Computed values

According to r²SCAN+rVV10, the band of the O-H stretch of hydrogen-bonded OH bonded to Ga (one mode per cell) at the reacting site after the step O-H* + O-AlMe2* → (O)2AlMe* + CH4 (earlier: AlMe3 monomer binds at O-H and loses Me as CH4) on a-InGaZnO₄ with 6.9 surface OH sites per nm² (1.2 nm² cell) (remark: such values missed their lab check in r2SCAN+rVV10; one small patch, and a learned potential made the glass; noisy force constants; the product may have lower forms; rough for a hydrogen-bonded group) has a Morse-estimated fundamental ν01 of 3469 cm⁻¹. According to r²SCAN+rVV10, the band of the symmetric N-H stretch of hydrogen-bonded NH2 bonded to Hf and Si (one mode per cell) at the reacting site before the step N-HfCl3* + N2H4 → N-HfCl2(NHNH2)* + HCl (earlier: HfCl4 binds at N-H and loses Cl as HCl) on β-Si3N4(0001) with 6.0 NH2 and 6.0 NH per nm² (1.5 nm² cell) (remark: such values missed their lab check in r2SCAN+rVV10; rough for a hydrogen-bonded group) has a Morse-estimated fundamental ν01 of 3209 cm⁻¹.